Calculated properties

Q: What does rVV10 give for SnSb4Te7 (P-3m1)?
A: The elastic stiffness c44 is 30.12 GPa and the Poisson's ratio νH in the Hill approximation is 0.248.

Task: estimate the MACE-MPA-0 (machine-learned potential) result for TiNbP2 (R3m, no. 160).
Answer: elastic stiffness c44 130.6 GPa, Poisson's ratio νH in the Hill approximation 0.224, aggregate compressional wave velocity VP 6.980 km s⁻¹, vt (polycrystal) 4.162 km s⁻¹ and θD from elastic constants 551.7 K

Task: estimate the PET-OMAD-S (machine-learned potential) result for Zr2Ta2Rh (I4/mmm, no. 139).
Answer: elastic stiffness c44 50.74 GPa, Poisson's ratio νH in the Hill approximation 0.360, aggregate compressional wave velocity VP 4.198 km s⁻¹, vt (polycrystal) 1.961 km s⁻¹ and θD from elastic constants 250.0 K

Task: estimate the PET-MAD-S 1.6 (machine-learned potential) result for Li2Cu2SeTe (P-6m2).
Answer: elastic stiffness c44 4.74 GPa, Poisson's ratio νH in the Hill approximation 0.388, aggregate compressional wave velocity VP 3.389 km s⁻¹, vt (polycrystal) 1.449 km s⁻¹ and θD from elastic constants 183.7 K

Q: What does PET-OMat-S (machine-learned potential) give for KRhSe2 (P-3m1, no. 164)?
A: The elastic stiffness c44 is 24.14 GPa, the Poisson's ratio νH in the Hill approximation is 0.267, the aggregate compressional wave velocity VP is 4.135 km s⁻¹, the vt (polycrystal) is 2.333 km s⁻¹ and the θD from elastic constants is 269.0 K.

Task: estimate the PET-OMat-S (machine-learned potential) result for BaLaNi2As2 (P-3m1).
Answer: elastic stiffness c44 30.10 GPa, Poisson's ratio νH in the Hill approximation 0.318, aggregate compressional wave velocity VP 4.138 km s⁻¹, vt (polycrystal) 2.136 km s⁻¹ and θD from elastic constants 252.0 K

Task: estimate the PET-OMat-S (machine-learned potential) result for Zr3TiBi2As2 (P3m1, no. 156).
Answer: elastic stiffness c44 81.22 GPa, Poisson's ratio νH in the Hill approximation 0.282, aggregate compressional wave velocity VP 4.450 km s⁻¹, vt (polycrystal) 2.450 km s⁻¹ and θD from elastic constants 287.6 K

Q: What does rev-vdW-DF2 give for BaSn2N2 (R-3m, no. 166)?
A: The elastic stiffness c44 is 45.45 GPa and the Poisson's ratio νH in the Hill approximation is 0.269.

Task: estimate the PET-MAD-S 1.6 (machine-learned potential) result for Ag2PbSnCl6 (R3, no. 146).
Answer: elastic stiffness c44 3.97 GPa, Poisson's ratio νH in the Hill approximation 0.437, aggregate compressional wave velocity VP 2.341 km s⁻¹, vt (polycrystal) 0.784 km s⁻¹ and θD from elastic constants 87.35 K

Q: What does PET-OMAD-S (machine-learned potential) give for Al5Bi2AsSb2 (R3m)?
A: The elastic stiffness c44 is 23.77 GPa, the Poisson's ratio νH in the Hill approximation is 0.267, the aggregate compressional wave velocity VP is 4.061 km s⁻¹, the vt (polycrystal) is 2.291 km s⁻¹ and the θD from elastic constants is 247.3 K.

Task: estimate the SevenNet-l3i5 (machine-learned potential) result for Y2InN (R-3m, no. 166).
Answer: elastic stiffness c44 40.87 GPa, Poisson's ratio νH in the Hill approximation 0.327, aggregate compressional wave velocity VP 4.756 km s⁻¹, vt (polycrystal) 2.410 km s⁻¹ and θD from elastic constants 291.8 K

Task: estimate the PET-OMat-S (machine-learned potential) result for SrFe2Sb2 (P-3m1, no. 164).
Answer: elastic stiffness c44 20.88 GPa, Poisson's ratio νH in the Hill approximation 0.415, aggregate compressional wave velocity VP 3.107 km s⁻¹, vt (polycrystal) 1.184 km s⁻¹ and θD from elastic constants 138.4 K

Task: estimate the PET-MAD-S 1.6 (machine-learned potential) result for ZnTiN2 (I-42d, no. 122).
Answer: elastic stiffness c44 84.95 GPa, Poisson's ratio νH in the Hill approximation 0.340, aggregate compressional wave velocity VP 7.057 km s⁻¹, vt (polycrystal) 3.476 km s⁻¹ and θD from elastic constants 508.4 K

Q: What does MACE-MPA-0 (machine-learned potential) give for Sr3Al2Se6 (I4/mmm, no. 139)?
A: The elastic stiffness c44 is 12.10 GPa and the Poisson's ratio νH in the Hill approximation is 0.353.

Q: What does SevenNet-l3i5 (machine-learned potential) give for Li2Ba2SbBi (P-6m2, no. 187)?
A: The elastic stiffness c44 is 15.79 GPa, the Poisson's ratio νH in the Hill approximation is 0.319, the aggregate compressional wave velocity VP is 3.092 km s⁻¹, the vt (polycrystal) is 1.593 km s⁻¹ and the θD from elastic constants is 166.0 K.

Q: What does PET-MAD-S 1.6 (machine-learned potential) give for YZrCu2Al2 (P-6m2, no. 187)?
A: The elastic stiffness c44 is 55.79 GPa, the Poisson's ratio νH in the Hill approximation is 0.244, the aggregate compressional wave velocity VP is 5.387 km s⁻¹, the vt (polycrystal) is 3.134 km s⁻¹ and the θD from elastic constants is 391.9 K.